Calculated properties

Calculations on CFO* → CF* + O* on Rh(100) with optB88-vdW//rev-vdW-DF2 (remark: not checked against measurements) yield a reaction energy (each species adsorbed separately) of -0.03 eV.
Calculations on tetragonal (P42/nmc) HfO2 with Ba on 6.25% of the cation sites and W on 6.25% of the cation sites (stress-free, one quasi-random Hf28Ba2W2O64 cell) with r²SCAN+rVV10 (remark: not checked against measurements; the tetragonal cell is distorted, and is tetragonal only on average) yield a shortest edge of the pseudocubic cell of 5.116 Å, a middle edge of the pseudocubic cell of 5.140 Å and a longest edge of the pseudocubic cell of 5.198 Å.
Calculations on the combined HF and H3O⁺ cleavage of the Si-O bond of Si(CH2CH2CF3)(CH3)2-OSiH3, a cluster model of a silylated oxide or low-k film, in water (3 extra explicit H2O, [preassociated etchant] = 1 M, direct route, no adduct) with PBE0-D3(BJ)/SMD//B3LYP-D4 (remark: this method missed its lab check) yield a Gibbs energy of the reactant complex relative to the separated reactants (25 °C) of 28.1 kJ/mol, a Gibbs energy of the transition state relative to the separated reactants (Si-F forms, Si-O breaks and 3 H transfers, 25 °C) of 89.1 kJ/mol and a Gibbs energy of the product complex relative to the separated reactants (25 °C) of 15.7 kJ/mol.
With PW6B95-D3(BJ)//ωB97X-D3(BJ), we obtain for the gas-phase insertion Ni(tmeda)Cl2 + SiF2 → Ni(SiClF2)(tmeda)Cl (tmeda: tetramethylethylenediamine) (remark: the same calculation in ωB97M-V missed its lab check on activation energies; spin-contaminated) an activation enthalpy at 298 K (from separated reactants, singlet path) of 9.7 kJ/mol.
With r²SCAN, we obtain for a Li–Mn defect pair (Li_Ga–Mn_Ga) in hexagonal GaN (charge -2, Cs symmetry, local vibrational mode: the 2nd highest of 8, in a phonon gap) (remark: its lab check passed, but had no case like this) a harmonic wavenumber of 523 cm-1.
Calculations on an O atom (neighbours Zn at 1.87 Å (which has 4 O), Zn at 1.97 Å (4 O), Zn at 2.03 Å (4 O), In at 2.23 Å (5 O); 3.72 Å from the defect) at an O vacancy (charge +2; the missing O was bonded to 1 In and 3 Zn; nearest metals Zn at 2.0 Å, Zn at 2.0 Å, In at 2.4 Å, Zn at 2.5 Å and Zn at 2.9 Å) in amorphous oxide with a metal composition of In:Ga:Zn = 1:3:6 with r²SCAN (remark: such values missed their lab check; a learned potential made the glass) yield a quadrupole coupling C_Q of ¹⁷O of 2.24 MHz and a field-gradient asymmetry η of 0.81.
Calculations on ZB AlN containing 12.5% gallium and 12.5% lanthanum (cation basis) (stress-free, Al36Ga6La6N48 SQS supercell, one configuration) with HSE06 on r²SCAN+rVV10 geometries (remark: not checked against measurements) yield a highest filled level relative to the wurtzite phase's (aligned at the anions) of -0.06 eV and a lowest empty level relative to the wurtzite phase's (aligned at the anions) of -0.06 eV.
With r²SCAN, we obtain for Cl diffusion along the coincidence interface of Mo(110) with N-terminated wurtzite AlN(000-1) (6:5 supercell match, relative rotation 19.5°, with the strain (1.4% and -0.6%) applied to AlN) (remark: this method missed its lab check; an idealized interface) an energy of the substitutional Cl above the most stable state of Cl there of 0.00 eV and an energy of the pair of substitutional Cl and a vacancy on Mo sites above the most stable state of Cl there of 0.01 eV.
Calculations on ZnO (P63mc) (wurtzite structure, in biaxial tension in (10-10), equal strains in the plane, free along its normal) with HSE06 on r²SCAN geometries (remark: past the first instability in r2SCAN; on a coarse k-mesh that may miss the band edges) yield a band gap (at r2SCAN's highest stress) of 1.58 eV.
With ωB97X-D3(BJ), we obtain for the gas-phase protolysis Ta(CH3)3Cl2 + N2H4 → Ta(NH2NH)(CH3)2Cl2 + CH4 a Ta-N distance (new bond in the first product) of 1.96 Å, a Ta-N Mayer bond order (new bond in the first product) of 1.51, a Hirshfeld charge on the Ta in the first product of 0.62 e, a H-C distance (new bond in the second product) of 1.10 Å and a H-C Mayer bond order (new bond in the second product) of 1.00.
With rev-vdW-DF2, we obtain for the band of the antisymmetric C-H stretch of CH3 bonded to N (the higher in wavenumber of 2 such; 2 modes per cell) at the reacting site after the step O-Mo(NMe2)3* → O-MoH(NMe2)2* + MeN=CH2 (earlier: Mo(NMe2)4 binds at O-H and loses NMe2 as HNMe2) on Q³ α-cristobalite SiO2(101) surface (4.9 SiOH nm⁻²) (1.6 nm² surface cell) (remark: the product may have lower forms) a mean length of the stretching bonds of 1.098 Å.
Calculations on the gas-phase protolysis Rh(EtCp)(chd) + HI → Rh(chd)I + EtCpH (EtCpH: 1-ethylcyclopentadiene, chd: 1,3-cyclohexadiene) with transition-state theory with Eckart tunneling on PW6B95-D3(BJ)//ωB97X-D3(BJ) (remark: the same calculation in ωB97M-V missed its lab check on rates) yield a log10 of the rate constant in cm³ molecule⁻¹ s⁻¹ (100 °C, high-pressure limit) of -20.7, a log10 of the rate constant in cm³ molecule⁻¹ s⁻¹ (200 °C, high-pressure limit) of -19.3, a log10 of the rate constant in cm³ molecule⁻¹ s⁻¹ (300 °C, high-pressure limit) of -18.3 and a log10 of the rate constant in cm³ molecule⁻¹ s⁻¹ (400 °C, high-pressure limit) of -17.6.
Calculations on an MFM capacitor at V = 0 (film: Pca21 Hf0.5Zr0.5O2 (001), both electrodes: RuO2 (100) with O termination) (8 cation planes thick, ordered alloy, rutile RuO2 strained to fit the film, abrupt single-domain model, polarization counted from cubic fluorite, with 1/2 O removed and 1/2 N added for each outermost cation at its top interface, polarized away from the top interface) with LDA on r²SCAN+rVV10 geometries (remark: not checked against measurements; an electrode reconstructed; an energy is sensitive to spin; the reference film became distorted at an interface; includes any change in the interface's reconstruction) yield an energy change from the stoichiometric interface (relative to O2 and N2 at 0 K, uncorrected) of 2.61 eV per O replaced.
With r²SCAN ΔSCF on r²SCAN+rVV10 geometries, we obtain for an N atom (bonded to N and O) of intact adsorbed N2O on F-terminated amorphous HfO2 (6.7 F nm⁻²) (surface coverage 0.84 nm⁻²) (remark: not checked against measurements; one small patch, and a learned potential made the glass; the surface is metastable, as it has a lower form) an initial-state part of the N 1s shift (relative to N bonded to N and O in gaseous N2O) of 1.12 eV.
Calculations on the reaction SnH* + F* + H2(g) → SnH2* + HF(g) at a top Sn atom (originally bonded to 6 F) on SnF4(001) (1.65 nm² cell) with rev-vdW-DF2//r²SCAN+rVV10 (remark: not checked against measurements; a state may be metastable) yield a reaction energy of the ligand's uptake of 0.36 eV.
Calculations on NH3-assisted hydrolysis of the B-O bond in BF2-OSi(OH)3 (a borosilicate glass cluster model) in aqueous solution (3 added explicit waters, c(etchant) = 1 mol/L, along the associative path) with r²SCAN-D4/SMD//B3LYP-D4 (remark: this method missed its lab check; the change with temperature is unreliable; rough, as its top isn't a saddle) yield a log10 of the Eyring rate per bond in s⁻¹ (80 °C, 1 mol/L of etchant) of 2.0.